Computed values

| Compound | System | Method | Remark | z(Sc) − z(top atoms of clean surface) [angstrom] | Δr(Sc) relative to the lattice site [angstrom] | Nearest-neighbor Sc–Si distance [angstrom] | Nearest-neighbor Sc–Ti distance [angstrom] | Bader charge on Sc [e] | Maximal displacement magnitude among host atoms [angstrom] |
|---|---|---|---|---|---|---|---|---|---|
| Sc substituting for one Si atom 5.4 Å below the Si-terminated (021) surface of TiSi<sub>2</sub> in the C49 structure | setting with a < c < b | rev-vdW-DF2 | the real surface would probably be partly covered by its own adatoms | -5.68 | 0.66 | 2.69 | 2.70 | 1.07 | 0.27 |